Computed values

r2SCAN meta-GGA gives HoMo6Se8 [R-3] an absorptive part ε<sub>2</sub> of the interband dielectric function averaged from 800 to 2500 nm of 3.8. r2SCAN meta-GGA predicts that the 193Ir Mössbauer spectrum of La<sub>5</sub>Ir<sub>2</sub>Ag [I4/mcm, #140] has an isomer shift (IS) at the Ir site relative to Ir metal of 2.65 mm/s.